Simulation summary

According to hybrid DFT (HSE06), Y5ScN6 in C2/m has a calculated Eg of 1.1 eV. According to DFT (r2SCAN), tetragonal ZrMoSn in I4/mmm has a calculated Eg of 0.0 eV. At the r2SCANh level, SrWON2 in Pna21 shows a calculated Eg of 1.8 eV. At the hybrid DFT (HSE06) level, CaFe2O4-type BaDy2O4 (remark: 4f levels left out) shows a calculated Eg of 4.8 eV.